DFT results

Calculations on one Cd atom on free-standing graphene with a four-atom hole (one C and its three neighbours) with RPBE on r2SCAN+rVV10 geometries (remark: not checked against measurements; the saddle is unconfirmed) yield an energy barrier for passing through the monolayer from the landing site of 2.46 eV.
Calculations on antipolar orthorhombic (Pbca) ZrO2 with La on 12.5% of the cation sites and Ta on 12.5% of the cation sites (stress-free, one quasi-random Zr24La4Ta4O64 cell) with DFT (PBEsol) (remark: not checked against measurements) yield a pseudocubic short-axis length of 5.087 angstrom, a pseudocubic lattice parameter bpc, with apc ≤ bpc ≤ cpc of 5.133 angstrom and a maximum pseudocubic lattice parameter of 5.279 angstrom.
Calculations on an N atom (in C2H6N; bonded to 2 C, and to 2 Cu of the surface) of the adsorbed product of the step Ti(NMe2)4 → Ti(NMe2)3* + NMe2* on bare Cu(111) slab (adsorbate coverage of 1.14 per nm²) with RPBE ΔSCF on r2SCAN+rVV10 geometries (remark: its lab check passed, but had no case like this; the product may have lower forms) yield a N 1s core-electron binding energy (CEBE) from EF on a scale anchored to one measured line of 397.80 eV.
With r2SCAN ΔSCF on HSE06 geometries, we obtain for a Si atom (bonded to 3 O at 1.63 to 1.68 Å and 1 Si at 2.58 Å; 1.4 Å from the defect's centre; 2.0 Å into the amorphous SiO2 from the interface) at an O vacancy (charge 0; 3.1 Å into the amorphous SiO2 from the interface) in a stack of amorphous HfO2 on amorphous SiO2 (remark: atoms' shifts narrowly missed their lab check; one small model of the interface; the frozen core made Si's shifts 12% too large in test molecules) a Si 2p chemical shift from the average binding energy in the bulk-like region of the amorphous SiO2 in the absence of the defect of -0.42 eV.
Calculations on a surface O atom (bonded to 2 Si, and to Hf of the adsorbate; 0.7 Å below the adsorbate-free surface's top heavy atom) beside intact adsorbed Hf(MeCp)2Me(OMe) on dried amorphous SiO2 surface with strained, exposed Si and a free OH density of 1.4 nm⁻² (adsorbate coverage of 0.69 per nm²) with PBEsol ΔSCF on r2SCAN+rVV10 geometries (remark: its lab check passed, but had no case like this; one small patch, and a learned potential made the glass; the surface is metastable, as it has a lower form) yield an O 1s core-electron binding energy (CEBE) from the adsorbate-free substrate's vacuum level on a scale anchored to one measured line of 536.98 eV and an O 1s core-level shift with respect to the substrate line of -1.19 eV.
Calculations on gaseous Co(CNMe) (name: (methyl isocyanide)cobalt) with ωB97M-V//ωB97X-D3(BJ) (remark: not checked against measurements; spin-contaminated; a ground state's spin is unsure) yield an adiabatic electron affinity EA_ad of 0.32 eV.
Calculations on B2 CuBe (single-crystalline, specularity parameter p = 0, average over crystal orientations) with r2SCAN + a Boltzmann size-effect model (remark: not checked against measurements; its bulk resistivity comes from a calculation that missed its lab check) yield a ρ_film (5 nm, 295 K) of 9.69 μΩ cm, a ρ_film (10 nm, 295 K) of 6.89 μΩ cm, a ρ_film (20 nm, 295 K) of 5.35 μΩ cm and a ρ_film (50 nm, 295 K) of 4.40 μΩ cm.
With DFT (r2SCAN), we obtain for an O atom (bonded to 2 In and 1 Ga; 2.90 Å from the defect) at an O vacancy holding one H (charge +1; as H on metal; the missing O was bonded to 1 In, 2 Ga and 1 Zn; nearest metals Ga at 1.8 Å, Zn at 2.1 Å, In at 2.3 Å, Ga at 2.3 Å and Ga at 3.4 Å) in amorphous InGaZnO4 (remark: not checked against measurements; a learned potential made the glass; without the cell's charged background, about 0.2 eV higher per unit of positive charge; with the core hole its sign may differ) a ΔEB(O 1s, initial state) with respect to the pristine-film O average of -0.09 eV and an initial-state O 1s core-level shift (CLS) from the same atom's binding energy in the pristine structure of 0.07 eV.
With r2SCAN+rVV10 + harmonic transition-state theory on rescaled r2SCAN geometries and vibrations, we obtain for C migration by the interstitial mechanism in Ni2Si (Pnma) (in the fastest direction, along [010], under 1 bar each of CH4 and H2, as if the solution stayed dilute and no compound formed) (remark: not checked against measurements) a log₁₀ of the permeability Φ (atoms m⁻¹ s⁻¹) at 100 °C of -34.1, a log₁₀ of the permeability Φ (atoms m⁻¹ s⁻¹) at 400 °C of -6.7 and a log₁₀ of the permeability Φ (atoms m⁻¹ s⁻¹) at 800 °C of 6.3.
Calculations on the formation of the IrI⁺/O⁻ ion pair in electron collisions with free IrOI molecules with r2SCAN-D4//ωB97X-D3(BJ) (remark: not checked against measurements; a ground state's spin is unsure) yield a 0 K thermochemical threshold energy of 12.25 eV.
Calculations on a surface Mo atom (bonded to O and 10 Mo, and to O and Ru of the adsorbate; 1.1 Å below the adsorbate-free surface's top heavy atom) beside reacted RuO4 (split into O3Ru (on Mo) and O (on Mo)) on O-covered Mo(110) (0.50 ML, threefold sites, 2×1) (adsorbate coverage of 0.89 per nm²) with RPBE ΔSCF on r2SCAN+rVV10 geometries (remark: its lab check passed, but had no case like this; other products may be lower) yield a Mo 3d5/2 core-electron binding energy (CEBE) from EF on a scale anchored to one measured line of 228.18 eV and a Mo 3d5/2 core-level shift with respect to the substrate line of 0.29 eV.
With rev-vdW-DF2, we obtain for N(CH3)2/RuAl(100) adlayer system with Al termination (surface cell area 1.07 nm²) a work function at an adsorbate density of 0.9 nm⁻² of 3.17 eV, a mean Bader partial charge summed over each adsorbate, at 0.9 adsorbates per square nanometer of -0.92 e, a work function at an adsorbate density of 1.9 nm⁻² of 3.01 eV, a mean Bader partial charge summed over each adsorbate, at 1.9 adsorbates per square nanometer of -0.93 e, a work function at an adsorbate density of 2.8 nm⁻² of 2.89 eV and a mean Bader partial charge summed over each adsorbate, at 2.8 adsorbates per square nanometer of -0.93 e.
With HISS, we obtain for a V_O–NH complex near the a-SiO2/a-InGaZnO4 interface (model 2) (6.6 Å deep in a-InGaZnO4, measured from interface 1) (remark: one site in one model; a nearby site is lower; a lower state of another sort isn't counted; a lower structure may be missing; the passivant doesn't stay bonded at the defect; not checked against measurements) a passivation reaction energy (negative if exothermic) exchanging atoms with N2 molecules and H2 molecules, Fermi level at mid-gap of amorphous InGaZnO4 of -0.50 eV and a ΔE_rxn for passivation from NH3 releasing H2 (exothermic negative), at mid-gap EF of amorphous InGaZnO4 of 0.72 eV.
Calculations on TiO2:Sn (rutile, 1 Sn_Ti in 8 f.u.) (commensurately strained (101) thin film on SnO2, film space group P1, in the ideal rutile frame) with DFT (PBEsol) (remark: not checked against measurements; for one orientation of the dopants; undoped rutile TiO2 comes out much too soft; includes local shifts around the defects) yield a mean polar displacement Δ_Ti along a of 0.030 angstrom, an avg. Ti polar shift ∥ b of 0.033 angstrom and a mean Ti polar displacement along the c axis of 0.009 angstrom.
With DFT (r2SCAN), we obtain for O on N's site next to a vacancy of N in β-Si3N4 (P63/m) (charge 0, C1 but nearly Cs symmetry) an interatomic distance d_O–Si from the defect O, averaged over 2 adjacent Si atoms of 1.655 angstrom and a total spin magnetic moment of 0 μB.
Calculations on gaseous Ta(vinyl)Cl3 (name: trichloro(vinyl)tantalum) with ωB97M-V//ωB97X-D3(BJ) (remark: not checked against measurements) yield an EA (adiabatic, to the rearranged anion) of 2.20 eV.